Relaxed structures from a DFT study of NH3 adsorbed on Ru(0001) precovered with 2.9 CH2CHCH2 per nm²

They can include metastable forms and reference structures, such as a clean host or a free molecule. Learned potentials proposed many of the starting structures, and made any amorphous part.

A slab (C9H18NRu64), relaxed in rev-vdW-DF2 with the first 32 atoms held:
92
Lattice="10.8425 0 0 -5.4212 9.3898 0 0 0 22.5" pbc="T T F"
Ru 0 1.565 6
Ru 2.711 1.565 6
Ru 5.421 1.565 6
Ru 8.132 1.565 6
Ru -1.355 3.912 6
Ru 1.355 3.912 6
Ru 4.066 3.912 6
Ru 6.777 3.912 6
Ru -2.711 6.26 6
Ru 0 6.26 6
Ru 2.711 6.26 6
Ru 5.421 6.26 6
Ru -4.066 8.607 6
Ru -1.355 8.607 6
Ru 1.355 8.607 6
Ru 4.066 8.607 6
Ru 1.355 0.783 8.138
Ru 4.066 0.783 8.138
Ru 6.777 0.783 8.138
Ru 9.487 0.783 8.138
Ru 0 3.13 8.138
Ru 2.711 3.13 8.138
Ru 5.421 3.13 8.138
Ru 8.132 3.13 8.138
Ru -1.355 5.477 8.138
Ru 1.355 5.477 8.138
Ru 4.066 5.477 8.138
Ru 6.777 5.477 8.138
Ru -2.711 7.825 8.138
Ru 0 7.825 8.138
Ru 2.711 7.825 8.138
Ru 5.421 7.825 8.138
Ru -1.356 3.911 10.245
Ru 0.008 1.555 10.287
Ru 2.712 1.551 10.291
Ru 5.42 1.56 10.264
Ru 8.135 1.557 10.283
Ru 1.361 3.913 10.267
Ru 4.07 3.919 10.252
Ru 6.781 3.913 10.262
Ru 0 6.249 10.278
Ru -2.707 6.254 10.268
Ru 2.72 6.269 10.253
Ru 5.427 6.26 10.256
Ru -4.064 8.61 10.251
Ru -1.343 8.609 10.272
Ru 1.354 8.593 10.257
Ru 4.069 8.606 10.283
Ru 1.353 0.795 12.321
Ru 0.004 3.119 12.302
Ru 2.735 3.129 12.334
Ru 5.448 3.137 12.296
Ru 8.135 3.148 12.301
Ru 4.021 5.417 12.349
Ru -1.353 5.457 12.303
Ru -2.709 7.802 12.316
Ru -0.018 7.811 12.326
Ru 2.702 7.807 12.311
Ru 4.047 0.779 12.399
Ru 6.777 0.781 12.361
Ru 9.491 0.799 12.379
Ru 6.792 5.446 12.391
Ru 1.303 5.486 12.423
Ru 5.405 7.819 12.372
C 3.308 4.627 14.263
C -3.932 6.869 14.306
H -2.955 7.433 14.346
C 5.215 0.001 14.362
H 2.959 3.556 14.382
H -0.262 8.275 14.434
C 6.536 0.58 14.5
C 2.194 5.555 14.488
C 5.722 7.68 14.503
C 3.989 0.712 14.574
N 9.556 1.019 14.58
C 0.837 5.123 14.552
C 7.035 5.46 14.55
H -0.369 1.396 14.839
H 0.649 4.061 14.759
H -2.814 5.093 14.831
H 2.444 6.566 14.838
H 3.123 0.142 14.923
H 8.837 1.685 14.876
H 4.195 4.74 14.903
H -4.888 8.668 14.918
H 1.856 9.262 14.892
H 6.558 1.555 15.009
H 4.077 1.703 15.033
H 0.092 5.799 14.978
H 4.898 7.179 15.033
H 9.413 0.131 15.068
H 6.218 4.963 15.084

A slab (C9H18NRu64), relaxed in rev-vdW-DF2 with the first 32 atoms held:
92
Lattice="10.8425 0 0 -5.4212 9.3898 0 0 0 22.5" pbc="T T F"
Ru 0 1.565 6
Ru 2.711 1.565 6
Ru 5.421 1.565 6
Ru 8.132 1.565 6
Ru -1.355 3.912 6
Ru 1.355 3.912 6
Ru 4.066 3.912 6
Ru 6.777 3.912 6
Ru -2.711 6.26 6
Ru 0 6.26 6
Ru 2.711 6.26 6
Ru 5.421 6.26 6
Ru -4.066 8.607 6
Ru -1.355 8.607 6
Ru 1.355 8.607 6
Ru 4.066 8.607 6
Ru 1.355 0.783 8.138
Ru 4.066 0.783 8.138
Ru 6.777 0.783 8.138
Ru 9.487 0.783 8.138
Ru 0 3.13 8.138
Ru 2.711 3.13 8.138
Ru 5.421 3.13 8.138
Ru 8.132 3.13 8.138
Ru -1.355 5.477 8.138
Ru 1.355 5.477 8.138
Ru 4.066 5.477 8.138
Ru 6.777 5.477 8.138
Ru -2.711 7.825 8.138
Ru 0 7.825 8.138
Ru 2.711 7.825 8.138
Ru 5.421 7.825 8.138
Ru 5.426 1.572 10.225
Ru 0.018 1.557 10.264
Ru 2.708 1.562 10.287
Ru 8.135 1.566 10.282
Ru -1.342 3.904 10.251
Ru 1.369 3.909 10.277
Ru 4.067 3.911 10.285
Ru 6.785 3.906 10.271
Ru -2.695 6.256 10.258
Ru -0.005 6.256 10.269
Ru 2.723 6.252 10.255
Ru 5.428 6.255 10.255
Ru -4.066 8.602 10.28
Ru -1.35 8.602 10.259
Ru 1.354 8.618 10.278
Ru 4.08 8.604 10.268
Ru 1.353 0.774 12.32
Ru 4.057 0.765 12.335
Ru 9.512 0.765 12.307
Ru 0.012 3.105 12.334
Ru 5.447 3.122 12.308
Ru 1.377 5.489 12.294
Ru 6.788 5.485 12.31
Ru -2.686 7.836 12.301
Ru 2.718 7.827 12.292
Ru 6.775 0.774 12.41
Ru 2.703 3.125 12.384
Ru 8.14 3.127 12.386
Ru -1.334 5.487 12.383
Ru 4.081 5.477 12.371
Ru 0.049 7.812 12.358
Ru 5.452 7.842 12.42
C 5.488 1.195 14.166
H 4.404 0.833 14.28
H -0.453 3.333 14.415
C -1.397 3.936 14.372
C 5.511 6.555 14.397
C 6.438 0.142 14.474
C 8.233 3.187 14.548
C -1.249 5.354 14.543
C 4.344 5.69 14.509
H 6.5 6.046 14.467
C 0.543 8.135 14.451
N 2.582 3.059 14.598
C 5.51 7.966 14.607
H 5.621 2.175 14.656
H 1.832 2.407 14.849
H 8.357 2.162 14.911
H 4.583 4.707 14.938
H -0.263 5.693 14.871
H 1.279 7.427 14.863
H -0.437 7.979 14.936
H -4.4 8.442 14.922
H 7.402 3.727 15.019
H 2.345 3.989 14.955
H -2.074 5.878 15.041
H 3.481 6.16 15.005
H 4.605 8.411 15.035
H 7.321 0.396 15.073
H 3.444 2.748 15.055

A slab (C9H18NRu64), relaxed in rev-vdW-DF2 with the first 32 atoms held:
92
Lattice="10.8425 0 0 -5.4212 9.3898 0 0 0 22.5" pbc="T T F"
Ru 0 1.565 6
Ru 2.711 1.565 6
Ru 5.421 1.565 6
Ru 8.132 1.565 6
Ru -1.355 3.912 6
Ru 1.355 3.912 6
Ru 4.066 3.912 6
Ru 6.777 3.912 6
Ru -2.711 6.26 6
Ru 0 6.26 6
Ru 2.711 6.26 6
Ru 5.421 6.26 6
Ru -4.066 8.607 6
Ru -1.355 8.607 6
Ru 1.355 8.607 6
Ru 4.066 8.607 6
Ru 1.355 0.783 8.138
Ru 4.066 0.783 8.138
Ru 6.777 0.783 8.138
Ru 9.487 0.783 8.138
Ru 0 3.13 8.138
Ru 2.711 3.13 8.138
Ru 5.421 3.13 8.138
Ru 8.132 3.13 8.138
Ru -1.355 5.477 8.138
Ru 1.355 5.477 8.138
Ru 4.066 5.477 8.138
Ru 6.777 5.477 8.138
Ru -2.711 7.825 8.138
Ru 0 7.825 8.138
Ru 2.711 7.825 8.138
Ru 5.421 7.825 8.138
Ru 0.012 1.564 10.226
Ru 4.071 3.904 10.245
Ru 2.712 1.563 10.289
Ru 5.428 1.555 10.268
Ru 8.126 1.554 10.272
Ru -1.356 3.9 10.275
Ru 1.368 3.914 10.28
Ru 6.781 3.908 10.28
Ru -2.708 6.247 10.267
Ru 5.425 6.241 10.268
Ru 0.015 6.266 10.263
Ru 2.718 6.268 10.253
Ru -4.053 8.591 10.286
Ru -1.345 8.599 10.254
Ru 1.364 8.601 10.257
Ru 4.058 8.611 10.262
Ru 4.06 0.74 12.302
Ru 1.359 0.755 12.334
Ru 6.76 0.787 12.308
Ru 0.012 3.107 12.289
Ru 5.426 3.088 12.342
Ru -1.346 5.468 12.339
Ru 1.289 5.466 12.348
Ru 6.79 5.497 12.31
Ru -2.715 7.809 12.314
Ru 5.417 7.768 12.34
Ru 9.493 0.805 12.381
Ru 2.704 3.077 12.398
Ru 8.109 3.129 12.373
Ru 4.057 5.442 12.351
Ru 2.777 7.837 12.377
Ru 0.013 7.864 12.439
C -0.194 1.076 14.246
C 0.168 5.612 14.226
C 4.084 8.191 14.207
H 4.98 3.099 14.338
C 3.989 3.647 14.295
H -0.954 5.391 14.31
H 5.15 7.768 14.306
H 0.797 0.552 14.366
C 9.478 0.245 14.457
C 2.84 2.825 14.547
C 4.048 5.083 14.479
C 0.412 7.038 14.496
N 8.024 3.24 14.593
C -0.629 8.01 14.553
H -0.164 2.059 14.741
H -1.661 7.665 14.71
H 3.025 1.78 14.82
H 7.724 4.188 14.847
H 7.313 2.576 14.918
H 0.658 4.886 14.893
H 4.994 5.464 14.885
H 1.39 7.303 14.907
H 3.489 7.568 14.888
H 3.168 5.508 14.98
H -0.409 8.979 15.009
H 8.649 0.631 15.059
H 8.909 3.039 15.07
H 2.01 3.284 15.095

A slab (C9H18NRu64), relaxed in rev-vdW-DF2 with the first 32 atoms held:
92
Lattice="10.8425 0 0 -5.4212 9.3898 0 0 0 22.5" pbc="T T F"
Ru 0 1.565 6
Ru 2.711 1.565 6
Ru 5.421 1.565 6
Ru 8.132 1.565 6
Ru -1.355 3.912 6
Ru 1.355 3.912 6
Ru 4.066 3.912 6
Ru 6.777 3.912 6
Ru -2.711 6.26 6
Ru 0 6.26 6
Ru 2.711 6.26 6
Ru 5.421 6.26 6
Ru -4.066 8.607 6
Ru -1.355 8.607 6
Ru 1.355 8.607 6
Ru 4.066 8.607 6
Ru 1.355 0.783 8.138
Ru 4.066 0.783 8.138
Ru 6.777 0.783 8.138
Ru 9.487 0.783 8.138
Ru 0 3.13 8.138
Ru 2.711 3.13 8.138
Ru 5.421 3.13 8.138
Ru 8.132 3.13 8.138
Ru -1.355 5.477 8.138
Ru 1.355 5.477 8.138
Ru 4.066 5.477 8.138
Ru 6.777 5.477 8.138
Ru -2.711 7.825 8.138
Ru 0 7.825 8.138
Ru 2.711 7.825 8.138
Ru 5.421 7.825 8.138
Ru -4.065 8.597 10.226
Ru 0.011 1.56 10.277
Ru 2.715 1.554 10.278
Ru 5.427 1.57 10.256
Ru 8.129 1.555 10.261
Ru -1.354 3.912 10.255
Ru 1.366 3.915 10.269
Ru 4.067 3.919 10.263
Ru 6.786 3.919 10.277
Ru 0.014 6.246 10.275
Ru 5.425 6.242 10.283
Ru -2.703 6.26 10.284
Ru 2.722 6.263 10.257
Ru -1.355 8.608 10.262
Ru 1.361 8.612 10.258
Ru 4.067 8.607 10.271
Ru 2.69 3.134 12.3
Ru 5.421 3.144 12.329
Ru 8.17 3.145 12.298
Ru -0.001 3.153 12.305
Ru -1.353 5.484 12.312
Ru -2.679 7.833 12.309
Ru -0.034 7.825 12.29
Ru 2.696 7.838 12.326
Ru 5.429 7.825 12.323
Ru 1.34 0.775 12.411
Ru 4.055 0.796 12.377
Ru 6.784 0.784 12.377
Ru 9.495 0.823 12.358
Ru 1.332 5.494 12.413
Ru 4.052 5.47 12.371
Ru 6.805 5.467 12.381
C -4.338 8.851 14.174
C 5.391 1.598 14.317
H 5.415 2.728 14.348
H 5.684 8.054 14.266
C 2.415 6.234 14.357
H 2.443 7.354 14.418
C 0.577 0.78 14.484
C 6.652 0.94 14.533
C 4.098 1.007 14.529
C 9.963 0.996 14.472
C 3.701 5.562 14.506
N 6.951 5.398 14.596
C 1.143 5.624 14.589
H -3.412 8.508 14.662
H 7.803 4.87 14.815
H 9.381 0.183 14.939
H 7.474 1.573 14.875
H 3.306 1.691 14.852
H 9.669 1.967 14.893
H 0.307 6.27 14.871
H 4.092 0.042 15.05
H 3.634 4.575 14.988
H 6.146 4.916 15.005
H 4.465 6.2 14.969
H 7.031 6.323 15.03
H 1.18 9.362 15.047
H 1.212 1.46 15.063
H 1.135 4.638 15.065
